Task: estimate the rev-vdW-DF2 result for GaCCl (space group P-3m1).
Answer: cell volume per atom 15 Å³ per atom

Task: estimate the DFT-PBE result for Pt8GeSi7 (space group Pm) (-1.2% biaxial strain in the (001) plane).
Answer: cell volume per atom 15 Å³ per atom